Computed values

Within HSE, the (110) face of Y2PdGa [P4/mmm] (12.4 Å thick layer) is found to have a calculated energy gap of 0.00 eV.

Ba2SrCaSe3S [P1] was studied in GGA-PBEsol, where its calculated energy gap equals 1.80 eV.

Within HSE, the (100) surface of HfNi2B2 [I4/mmm] (10.2 Å film) is found to have a calculated energy gap of 0.00 eV.

Within HISS+SOC, a (0001) film of Ca (around 13 angstroms thick, outermost calcium swapped out for lanthanum) is found to have a calculated energy gap of 0.00 eV.

SrCd6Zn3Ag [P-6m2] was studied in r²SCAN, where its calculated energy gap equals 0.00 eV.

Sc3InN4 [Pmmn] was studied in GGA-PBEsol, where its calculated energy gap equals 0.54 eV.

Within HSE, the (100) face of Ag2Sn [I4/mmm] (5.5 Å thick layer) is found to have a calculated energy gap of 0.00 eV.

Within HSEsol, MnTa2S6 [C2/m] is found to have a calculated energy gap of 0.00 eV.